{"formula": "the reaction AlCl* → Al* + Cl* on Al/Rh-terminated RhAl(110) precovered with 8.9 O per nm²", "case": "1.01 nm² cell", "xc": "harmonic transition-state theory on r2SCAN+rVV10//rev-vdW-DF2", "remark": "the same calculation in rev-vdW-DF2 missed its lab check on clean surfaces' barriers; the surface itself rearranges; the saddle has no imaginary mode on a rigid slab; the layer rearranges into a higher form than its reference, and a lower one may exist; may include a further rebuilding of the surface", "base-10 logarithm of the per-site reverse rate constant in s⁻¹ at 300 °C and unit coverages": 3.3}
{"formula": "amorphous ternary oxide containing indium and zinc in a mole ratio of 1 to 3", "case": "Zn atom (bonded to 4 O at 1.95 to 2.00 Å), defect-free, quenched sample 6", "xc": "r2SCAN with semicore states", "remark": "such values missed their lab check; a learned potential made the glass", "nuclear quadrupole coupling constant C_Q of ⁶⁷Zn [MHz]": 25.5}